With DFT-HSE06, we obtain for Cl at the O position in alpha-Ga$_2$O$_3$ (charge +1) an on-site spring constant k$_{min}$ of chlorine in the most compliant direction of 7.3 eV/Å², a middle eigenvalue of the on-site force-constant matrix of Cl of 15.5 eV/Å² and an on-site force constant of Cl along the stiffest direction of 21.6 eV/Å².